Simulation summary

We ran r²SCAN + Boltzmann transport with a constant relaxation time on Ni$_2$Y in Fd$\bar{3}$m, No. 227 (r2SCAN-relaxed structure) (remark: this method missed its lab check on Hall coefficients for a constant mean free path; the mean Hall coefficient's sign depends on the scattering that is assumed) and found that its ordinary low-field Hall coefficient R$_H$ at 295 K (negative for electrons) is 2.85 ×10⁻¹⁰ m³/C.